DFT results

## an intermediate of the gas-phase insertion RhCl(CO)2 + SiF2 → Rh(SiClF2)(CO)2, singlet, with both the old and the new bonds
ωB97X-D3(BJ) results
interatomic distance R(Rh-Cl) for the bond cleaved during the reaction: 2.47 angstrom
Mayer bond index of the Rh-Cl bond that the reaction cleaves: 0.37
r_Rh–Si (bond formed during the reaction): 2.23 angstrom
Mayer bond order (MBO) of the Rh–Si bond created during the reaction: 0.93
r_Si–Cl (bond formed during the reaction): 2.17 angstrom
Mayer bond order (MBO) of the Si–Cl bond created during the reaction: 0.86